HISS gives Au-site Ni (Ni_Au) (site 5 of 6) in LaAu10Ag2 intermetallic [P-1] (1 in 20) a density of states within about 0.4 eV of the Fermi level of 0.251 states/eV per atom. PBEsol gives ordered Ru2Si0.75Ge2.25 [P1] (remark: doubtful: the cells may differ in a second way, such as a distortion that only some of them made, so their differences needn't come from the stated change) a hole mass (harmonic mean over directions) of 0.275 m_e and an energy of mixing from Ru2Ge3 and Ru2Si3 in the P-4c2 structure of 8.121 meV/atom. r2SCAN gives the (110) surface plane of Mn3Co5Ni2 intermetallic [P4/mmm] (5.2 Å film) (remark: not the ground state) a net magnetic moment of 2.3 μB/atom. PBEsol predicts that the (001) surface plane of thallium zinc fluoride Tl2ZnF4 [I4/mmm] (13.8 Å film) has a surface energy of 0.1 J/m2.